- Rh7Co [Fm-3m], neutral Co-on-Rh antisite (next to 2 Co and 10 Rh), 32-atom cell, Rh-rich: hybrid DFT (HSE06) (remark: not the ground state; doubtful: it includes the strain energy of another functional's geometry) defect formation enthalpy ΔH$_{f}$ 0.65 eV